Simulation summary

Within PBEsol, V4Fe5CoAl2 (space group I4/mmm) is found to have a volume per atom of 11.4 Å³ per atom.
Within SevenNet-0 (machine-learned potential), monoclinic Ag$_{2}$CO$_{3}$ is found to have a formation energy per atom of -0.80 eV atom⁻¹. Experiment gives it a formation enthalpy of -120.9 kcal/mol (298 K).
Within HSE06, Na$_{3}$TeF (space group Pm$\bar{3}$m) is found to have a calculated direct band gap of 3.488 eV.
Hg$_{3}$S$_{2}$Te (space group Imm2) was studied in r2SCAN, where its lowest zone-center optical phonon frequency (negative if imaginary) equals 17.55 cm^-1.
Al6GaN3As4 (space group R3m) was studied in SevenNet-l3i5 (machine-learned potential), where its elastic constant C$_{44}$ equals 26.35 GPa, its Poisson's ratio from the Hill-averaged bulk and shear moduli equals 0.343, its theoretical Vickers hardness (H$_{v}$, empirical model) equals 4.353 GPa, its speed of sound (longitudinal, polycrystalline) equals 5.516 km/s, its transverse sound velocity v$_{t}$ of the polycrystalline aggregate equals 2.698 km/s and its elastic-constant Debye temperature T$_{D}$ equals 349.7 K.
TiIrCoAl (space group F-43m) was studied in SevenNet-l3i5 (machine-learned potential), where its speed of sound (longitudinal, polycrystalline) equals 4.794 km/s, its transverse sound velocity v$_{t}$ of the polycrystalline aggregate equals 1.551 km/s and its elastic-constant Debye temperature T$_{D}$ equals 219.9 K.
SrAlInSnO6 (space group R3) was studied in r2SCAN (remark: doubtful), where its hole effective mass m$_{h}$* harmonically averaged over directions equals 2.680 m₀.
Within PET-OMat-S+D3(BJ) (machine-learned potential), Bi4SOSe2Cl4 (space group No. 8) (+1.5% uniaxial strain along [001]) (remark: doubtful: it relaxed to a cell whose proportions differ from the given one's by over 8%) is found to have an E$_{strained}$ − E$_{unstrained}$ of 0.409 meV per atom and an applied uniaxial stress (σ > 0 for tension) of 0.275 GPa.